DFT results

With LDA, we obtain for yttrium-doped wurtzite AlN (16.7% of cation sites) (Al40Y8N48 SQS (one configuration), (0001) film strained biaxially by -1%, homogeneous +P to -P or reverse switching through the layered hexagonal structure) a spontaneous polarization (half the charge switched along c) of 126.5 μC/cm².

Calculations on a single gas-phase pair of neutral Zn and Mo atoms (lowest-lying state found, central collision (b = 0), energy in the centre-of-mass frame) with scalar-relativistic r2SCAN (remark: not checked against measurements) yield a distance of closest approach (at 1 eV) of 2.110 Å, a distance of closest approach (at 3 eV) of 1.917 Å, a distance of closest approach (at 10 eV) of 1.630 Å, a distance of closest approach (at 30 eV) of 1.351 Å, a distance of closest approach (at 100 eV) of 1.065 Å and a distance of closest approach (at 300 eV) of 0.825 Å.

Calculations on the reaction CH3C(C)O* + O* → CH2C(C)O* + OH* on Mo(321) with harmonic transition-state theory on rev-vdW-DF2 (remark: this method missed its lab check on barriers) yield a log10 of the forward rate constant in s⁻¹ (200 °C, per site at unit coverages) of -0.3, a log10 of the forward rate constant in s⁻¹ (300 °C, per site at unit coverages) of 1.9, a log10 of the forward rate constant in s⁻¹ (400 °C, per site at unit coverages) of 3.5 and a log10 of the backward rate constant in s⁻¹ (300 °C, per site at unit coverages) of 7.4.

Calculations on an In atom (bonded to 5 O and 1 H; to 6 O without the defect; 2.03 Å from the defect) at an O vacancy holding one H (charge -1; as H on metal; the missing O was bonded to 1 In and 2 Ga; nearest metals Ga at 1.8 Å, In at 2.1 Å, Ga at 2.7 Å, In at 3.2 Å and Zn at 3.3 Å) in amorphous In-Ga-Zn oxide (In:Ga:Zn = 2:1:1) with HSE06 on r2SCAN geometries (remark: such values missed their lab check, which had only other elements; a learned potential made the glass; it may ionize in a larger cell; metals trap two of the electrons, and in HSE06 such forms are almost never as stable as charge +1; includes a lasting rearrangement of the glass) yield a quadrupole coupling C_Q of ¹¹⁵In of -300 MHz.